Computed values

trigonal MnLiCs2H6 (P-3), neutral He interstitial, 30-atom supercell, elemental reference states | r2SCAN meta-GGA | formation energy: 0.4 eV
rhombohedral Al4Ga3As7 (R3), neutral As-site vacancy (site 2 of 3), 28-atom supercell, elemental reference states | HSE06 hybrid DFT (remark: doubtful: it includes the strain energy of another functional's geometry) | formation energy: 4.4 eV
ZrNb2C3 (Immm), neutral C vacancy (site 1 of 2), 30-atom cell, from the pure elements | DFT (PBEsol) | formation energy: 0.1 eV
AgCu2Cl4 (P-42m), neutral Ag vacancy, 28-atom cell, from the pure elements | MACE-MPA-0 (machine-learned potential) | formation energy: 0.7 eV
tetragonal ScCaSb (I4/mmm), neutral Sb-on-Ca antisite, 30-atom supercell, elemental reference states | optB86b-vdW (remark: doubtful: it includes the strain energy of another functional's geometry) | formation energy: 1.2 eV
Ti6N (P-31m), neutral N vacancy, 28-atom cell, N-rich | DFT (PBEsol) | formation energy: 4.2 eV
monoclinic Ga5InP5As (Cm), neutral P-on-Ga antisite (site 2 of 5), 36-atom supercell, elemental reference states | HSE06 hybrid DFT (remark: doubtful: it includes the strain energy of another functional's geometry) | formation energy: 2.7 eV
tetragonal SnAlAu2Ba (P4/nmm), neutral Sn-on-Au antisite (4-fold site), 30-atom supercell, elemental reference states | HSE06 hybrid DFT (remark: doubtful: it includes the strain energy of another functional's geometry) | formation energy: 0.4 eV
rhombohedral AgNa2SbCl6 (R3), neutral Sb-site vacancy, 40-atom supercell, elemental reference states | SevenNet-l3i5 (machine-learned potential) | formation energy: 2.6 eV
monoclinic Sc5Y3N8 (P2/m), neutral Sc-on-Y antisite (site 3 of 3), 32-atom supercell, elemental reference states | HSE06 hybrid DFT (remark: doubtful: it includes the strain energy of another functional's geometry) | formation energy: -0.5 eV
B1 lead selenide, neutral Ar interstitial, Pb-rich case, periodic cell with 32 atoms | DFT (PBEsol) (remark: doubtful) | formation energy: 3.1 eV
rhombohedral MoTi3C4 (R-3m), neutral C-site vacancy (next to 6 Ti), 32-atom supercell, elemental reference states | DFT (PBEsol) | formation energy: 0.9 eV
tetragonal ZnCa2SrN (P4/mmm), neutral Zn-site vacancy, 30-atom supercell, elemental reference states | r2SCAN meta-GGA | formation energy: 0.4 eV
rhombohedral GaCo3Sc2 (R-3m), neutral O interstitial, 24-atom supercell, elemental reference states | DFT (PBEsol) | formation energy: -2.7 eV
HfTiGe2O8 (Cm), neutral Ge vacancy (site 1 of 2), 36-atom cell, from the pure elements | r2SCAN meta-GGA | formation energy: 11.3 eV
rhombohedral Sn2AuSb (R3m), neutral Sn interstitial, 28-atom supercell, elemental reference states | DFT (PBEsol) (remark: doubtful: the cell, or its vacuum, may be too small for this result) | formation energy: 0.2 eV